Sc$_{2}$Ti$_{5}$O$_{13}$ [C2/c] by r2SCAN meta-GGA → theoretical band-gap energy 3.0 eV